Simulation summary

Task: estimate the r2SCAN ΔSCF on r2SCAN+rVV10 geometries result for an F atom (bonded to W; accepting an H bond from O; one of 5 alike) of intact adsorbed WF6 on hydroxylated (0001) surface of α-Al2O3 with a bridging OH density of 15.3 nm⁻² (0.73 nm⁻² coverage) (remark: not checked against measurements; a bond of the surface opens; less sure, as electrons probably drifted into a level that the hole pulls down).
Answer: ΔBE(F 1s) vs. F bonded to W in WF6(g) -4.07 eV and screening contribution to the F 1s binding energy shift with respect to F bound to W in gaseous WF6 -1.10 eV

Q: What does HSE06 ΔSCF on r2SCAN+rVV10 geometries give for an F atom (in C4F6; bonded to C; F-C 1.31 Å; one of 3 alike) of reacted hexafluorobutadiene (turned into C5H3F6 (with CH3 from the slab, on Si)) on α-cristobalite SiO2(101) with 4.9 Si-CH3 per nm² (coverage 0.61 per nm²) (remark: not checked against measurements; other products may be lower)?
A: The F 1s core-level binding energy shift ΔE_B referenced to F in the 1.31 Å F–C bond of the free C4F6 molecule is -1.47 eV.